| Crystal | Symmetry | System | Method | Remark | Result |
|---|---|---|---|---|---|
| pristine RuAl(110) | - | Cl atom (in Cl3W; bonded to W; one of 2 alike) of reacted WCl5 (split into Cl3W (on Al and Ru) and 2 × Cl (on Al and Ru)), coverage 1.00 per nm² | RPBE ΔSCF on r²SCAN+rVV10 geometries | not checked against measurements; other products may be lower | Cl 2p3/2 binding energy shift relative to Cl bonded to H in gas-phase HCl (work function of the adsorbate-free surface added) -4.02 eV |
| Mo(110)-(2×1) with 0.5 ML of O in threefold hollow sites | - | C atom (bonded to O and Ru) of intact adsorbed tricarbonyl(1,3-cyclohexadiene)ruthenium, coverage 0.89 per nm² | RPBE ΔSCF on r²SCAN+rVV10 geometries | not checked against measurements; at best metastable, as a reacted form is lower | core-level C 1s binding-energy shift (relative to C bonded to O and Ru in gaseous Ru(chd)(CO)3, after adding the adsorbate-free surface's work function) -1.61 eV |
| Si on the Cu site at the (101)[010] symmetric tilt grain boundary in θ-CuAl2 | - | one solute atom per 0.92 nm² | PBEsol | not checked against measurements; a lower structure of the clean boundary exists | ΔW_sep per solute atom (Rice-Wang), solute at the most stable site of either fracture surface, negative for embrittlement -0.58 eV |
| a free-standing (112) film of 6 cation layers cut from anatase (I41/amd) TiO2 | - | with 1 × (O replaced by NH) on each face per 29 Å² cell | r²SCAN on r²SCAN+rVV10 geometries | not checked against measurements; these methods wrongly put other TiO2 phases below rutile | energy relative to the bulk rutile (P42/mnm) phase and free NH3 and H2O at 0 K 444.8 meV per cation; ΔE_bulk of the parent crystal vs. rutile (P42/mnm) -42.5 meV per cation |
| polar orthorhombic Pca2₁ HfO2 with Gd on an Hf site paired with a vacant O site at the 180° domain wall on (010) | - | with the tetragonal pattern reversed and the polar layers in register, which is locally Pbca, charge +1, defect at (0, 0, 0) and (0.25, -0.25, 0.25) of the non-polar parent's cell, 3-fold O site, one defect per 53 Å² of wall | r²SCAN on r²SCAN+rVV10 geometries | not checked against measurements; uncorrected for its images' field, which can attract the wall | energy of attraction between the defect and the domain wall (negative if they repel) 0.043 eV; magnitude of the defect energy difference between the two domains 0.000 eV |
| β-phase Si3N4 (0001) surface functionalized with OH at 6.0 groups/nm² and NH at 6.0 groups/nm² | - | etch step (*N)SiF3 + HF(g) + NH3(g) → *NH + NH3(g) + SiF4(g) (HF breaking the last Si-N back bond, with NH3 as the proton's relay; once the site has reacted with 2 HF), 1.50 nm² cell | rev-vdW-DF2//r²SCAN+rVV10 | r2SCAN+rVV10 missed its lab check on barriers; the surface is metastable, as it has a lower form | energy of the transition state with respect to the infinitely separated reactants -0.32 eV; ΔE‡_rev (from an intermediate) 1.48 eV; overall activation barrier including desorption (largest uphill energy difference from any state to a later one) 1.24 eV |
| reaction Rh(CH2CHCH2)(CO)2(g) + 21/2 H2O2(g) → Rh(s) + 5 CO2(g) + 13 H2O(g) | - | - | optB88-vdW//rev-vdW-DF2 | this method missed its lab check, putting depositions too far uphill | electronic contribution to the reaction energy -33.73 eV; reaction free energy ΔG(T = 200 °C, pi = 1 bar for each gas) -37.76 eV; reaction free energy ΔG(T = 300 °C, pi = 1 bar for each gas) -38.57 eV; reaction free energy ΔG(T = 400 °C, pi = 1 bar for each gas) -39.35 eV |
| 4H-SiC | P63mc | interstitial Si, net spin 0 μB at charge +4 and 1 μB at charge +3, in a metastable form at charge +3 | HSE06 | one charge is never the lowest (negative U); an unsure charge correction; such barriers missed their lab check, and real ones can be far lower | classical thermal barrier for hole capture from the 1D configuration-coordinate model, starting charge state +3 1.23 eV |